Calculated properties

Task: estimate the LDA result for the neutral Al self-interstitial in Al$_2$BaS$_4$ (P4/nbm, tetragonal) (28-atom cell, chemical potentials of the pure elements) (remark: doubtful: it includes the strain energy of another functional's geometry).
Answer: formation energy E$_f$ 2.4 eV

Q: What does HSE06 give for the neutral In self-interstitial in In$_3$YTe$_4$ (R-3m, rhombohedral) (32-atom cell, chemical potentials of the pure elements) (remark: doubtful: it includes the strain energy of another functional's geometry)?
A: The formation energy E$_f$ is 1.0 eV.